Computed values

Calculations on Li diffusion by exchange with a vacancy in divanadium nitride (V₂N) in P3̄1m (V-site substitutional–vacancy pair, vacancy also on the V site) with optB86b-vdW on r²SCAN geometries (remark: not checked against measurements; a structure wasn't relaxed in its final electronic state) yield a vacancy–solute binding energy, positive for attraction of 0.46 eV. With RPBE on r²SCAN geometries, we obtain for Zn diffusion by exchange with a vacancy in cobalt disilicide (CoSi₂) in Fm3̄m (Si-site substitutional–vacancy pair, vacancy also on the Si site) (remark: not checked against measurements; a structure wasn't relaxed in its final electronic state) a vacancy–solute binding energy, positive for attraction of 0.12 eV. Calculations on In diffusion by exchange with a vacancy in rhodium silicide (RhSi) in Pnma (replacing silicon, paired with a silicon vacancy, b the shortest and c the longest axis) with RPBE on r²SCAN geometries (remark: not checked against measurements) yield a vacancy–solute binding energy, positive for attraction of 0.39 eV. Calculations on Ca diffusion by exchange with a vacancy in titanium disilicide (TiSi₂) in Fddd (substitutional on the Si site, paired with V_Si, lattice parameters a < b < c) with optB86b-vdW on r²SCAN geometries (remark: not checked against measurements) yield a vacancy–solute binding energy, positive for attraction of 1.37 eV. With optB86b-vdW on r²SCAN geometries, we obtain for Fe diffusion by exchange with a vacancy in Ru₂Al₃ intermetallic in I4/mmm (Ru-site substitutional–vacancy pair, vacancy also on the Ru site) (remark: not checked against measurements) a vacancy–solute binding energy, positive for attraction of 0.20 eV. With RPBE on r²SCAN geometries, we obtain for Rh migration by the vacancy mechanism in Ti2AlN in P63/mmc (on Al's site, paired with a vacancy of Al) (remark: not checked against measurements) a vacancy–solute binding energy, positive for attraction of -0.04 eV. Calculations on Sc diffusion by exchange with a vacancy in nickel monosilicide (NiSi) in Pnma (replacing nickel, paired with a nickel vacancy, b the shortest and c the longest axis) with PBEsol on r²SCAN geometries (remark: not checked against measurements; the host rearranges differently round the pair and the lone vacancy; in the lowest pair an atom of Si has filled the Ni vacancy and left its own site empty) yield a vacancy–solute binding energy, positive for attraction of 1.04 eV. With optB86b-vdW on r²SCAN geometries, we obtain for Zr diffusion by exchange with a vacancy in titanium diboride (TiB₂) in P6/mmm (Ti-site substitutional–vacancy pair, vacancy also on the Ti site) (remark: not checked against measurements; may not be converged with the cell's size) a vacancy–solute binding energy, positive for attraction of 0.02 eV. With DFT (r2SCAN), we obtain for Ag diffusion by exchange with a vacancy in IrAl intermetallic in Pm3̄m (Al-site substitutional–vacancy pair, vacancy also on the Al site) (remark: not checked against measurements; the ideal crystal is unstable in this method; may not be converged with the cell's size) a vacancy–solute binding energy, positive for attraction of -0.27 eV. With optB86b-vdW on r²SCAN geometries, we obtain for Mn diffusion by exchange with a vacancy in rhodium aluminide (RhAl) in Pm3̄m (Rh-site substitutional–vacancy pair, vacancy also on the Rh site) (remark: not checked against measurements) a vacancy–solute binding energy, positive for attraction of -0.10 eV. Calculations on Pt migration by the vacancy mechanism in HfB2 in P6/mmm (on Hf's site, paired with a vacancy of Hf) with DFT (r2SCAN) (remark: not checked against measurements; may not be converged with the cell's size) yield a vacancy–solute binding energy, positive for attraction of 0.47 eV. With PBEsol on r²SCAN geometries, we obtain for W diffusion by exchange with a vacancy in niobium trialuminide (NbAl₃) in I4/mmm (from substitutional W on the Al sublattice plus an Al vacancy, the most stable pair having W on an Nb site) (remark: not checked against measurements; the host rearranges differently round the pair and the lone vacancy) a vacancy–solute binding energy, positive for attraction of 0.67 eV. Calculations on Pt diffusion by exchange with a vacancy in vanadium nitride (VN) in P6̄m2 (V-site substitutional–vacancy pair, vacancy also on the V site) with PBEsol on r²SCAN geometries (remark: not checked against measurements; a structure wasn't relaxed in its final electronic state) yield a vacancy–solute binding energy, positive for attraction of 1.07 eV. Calculations on Pt diffusion by exchange with a vacancy in hafnium carbide (HfC) in Fm3̄m (Hf-site substitutional–vacancy pair, vacancy also on the Hf site) with RPBE on r²SCAN geometries (remark: not checked against measurements) yield a vacancy–solute binding energy, positive for attraction of 2.14 eV. With optB86b-vdW on r²SCAN geometries, we obtain for In migration by the vacancy mechanism in PtAl2 in Fm-3m (on Al's site, paired with a vacancy of Al) (remark: not checked against measurements) a vacancy–solute binding energy, positive for attraction of 0.19 eV. Calculations on Zr diffusion by exchange with a vacancy in diniobium nitride (Nb₂N) in P3̄1m (Nb-site substitutional–vacancy pair, vacancy also on the Nb site) with DFT (r2SCAN) (remark: not checked against measurements) yield a vacancy–solute binding energy, positive for attraction of 0.01 eV. With DFT (r2SCAN), we obtain for Ge migration by the vacancy mechanism in TiC in Fm-3m (on C's site, paired with a vacancy of C) (remark: not checked against measurements) a vacancy–solute binding energy, positive for attraction of 0.09 eV. With PBEsol on r²SCAN geometries, we obtain for Sc diffusion by exchange with a vacancy in titanium trialuminide (TiAl₃) in I4/mmm (Al-site substitutional–vacancy pair, vacancy also on the Al site) (remark: not checked against measurements; the host rearranges differently round the pair and the lone vacancy; in the lowest pair an atom of Ti has filled the Al vacancy and left its own site empty) a vacancy–solute binding energy, positive for attraction of 0.78 eV. With DFT (r2SCAN), we obtain for Hf diffusion by exchange with a vacancy in zirconium carbide (ZrC) in Fm3̄m (Zr-site substitutional–vacancy pair, vacancy also on the Zr site) (remark: not checked against measurements; a lower resting form isn't counted) a vacancy–solute binding energy, positive for attraction of 0.03 eV. With optB86b-vdW on r²SCAN geometries, we obtain for Sb diffusion by exchange with a vacancy in niobium monocarbide (NbC) in Fm3̄m (C-site substitutional–vacancy pair, vacancy also on the C site) (remark: not checked against measurements) a vacancy–solute binding energy, positive for attraction of -0.01 eV. Calculations on Pt diffusion by exchange with a vacancy in titanium tantalum nitride TiTaN₂ in I4₁/amd (ordered-alloy cell, substitutional defect at N as a complex with a N monovacancy) with optB86b-vdW on r²SCAN geometries (remark: not checked against measurements) yield a vacancy–solute binding energy, positive for attraction of 0.56 eV. With DFT (r2SCAN), we obtain for Y diffusion by exchange with a vacancy in iridium monosilicide (IrSi) in Pnma (replacing iridium, paired with an iridium vacancy, b the shortest and c the longest axis) (remark: not checked against measurements; the host rearranges differently round the pair and the lone vacancy; in the lowest pair an atom of Si has filled the Ir vacancy and left its own site empty) a vacancy–solute binding energy, positive for attraction of 0.76 eV. With DFT (r2SCAN), we obtain for Sb diffusion by exchange with a vacancy in vanadium aluminum carbide (V₂AlC) in P6₃/mmc (Al-site substitutional–vacancy pair, vacancy also on the Al site) (remark: not checked against measurements) a vacancy–solute binding energy, positive for attraction of 0.59 eV. With DFT (r2SCAN), we obtain for Rh migration by the vacancy mechanism in Ta2C in P-3m1 (on Ta's site, paired with a vacancy of Ta) (remark: not checked against measurements) a vacancy–solute binding energy, positive for attraction of 0.68 eV. Calculations on Fe diffusion by exchange with a vacancy in niobium nitride Nb₄N₃ in I4/mmm (Nb-site substitutional–vacancy pair, vacancy also on the Nb site) with RPBE on r²SCAN geometries (remark: not checked against measurements) yield a vacancy–solute binding energy, positive for attraction of 0.05 eV. Calculations on Ag migration by the vacancy mechanism in ScAl in Pm-3m (on Sc's site, paired with a vacancy of Sc) with PBEsol on r²SCAN geometries (remark: not checked against measurements) yield a vacancy–solute binding energy, positive for attraction of 0.09 eV. Calculations on Ge diffusion by exchange with a vacancy in niobium diboride (NbB₂) in P6/mmm (Nb-site substitutional–vacancy pair, vacancy also on the Nb site) with RPBE on r²SCAN geometries (remark: not checked against measurements) yield a vacancy–solute binding energy, positive for attraction of 0.11 eV. With DFT (r2SCAN), we obtain for Zn diffusion by exchange with a vacancy in molybdenum mononitride (MoN) in Pnma (on the Mo site, paired with a V_Mo, axes b < c < a) (remark: not checked against measurements; the perfect host can distort, which makes this less sure; a structure wasn't relaxed in its final electronic state) a vacancy–solute binding energy, positive for attraction of 0.48 eV. With optB86b-vdW on r²SCAN geometries, we obtain for K diffusion by exchange with a vacancy in ruthenium monosilicide (RuSi) in Pm3̄m (Si-site substitutional–vacancy pair, vacancy also on the Si site) (remark: not checked against measurements; may not be converged with the cell's size) a vacancy–solute binding energy, positive for attraction of -0.35 eV. With optB86b-vdW on r²SCAN geometries, we obtain for Hf migration by the vacancy mechanism in NiAl in Pm-3m (starting from Hf on Ni's site and a vacancy of Ni, whose lowest pair has Hf moved to Al's site) (remark: not checked against measurements; the host rearranges differently round the pair and the lone vacancy) a vacancy–solute binding energy, positive for attraction of 0.31 eV. Calculations on Cu diffusion by exchange with a vacancy in niobium disilicide (NbSi₂) in P6₂22 (Nb-site substitutional–vacancy pair, vacancy also on the Nb site) with optB86b-vdW on r²SCAN geometries (remark: not checked against measurements) yield a vacancy–solute binding energy, positive for attraction of 0.12 eV. Calculations on Pd migration by the vacancy mechanism in TaSi2 in P6222 (on Ta's site, paired with a vacancy of Ta) with RPBE on r²SCAN geometries (remark: not checked against measurements) yield a vacancy–solute binding energy, positive for attraction of 0.13 eV.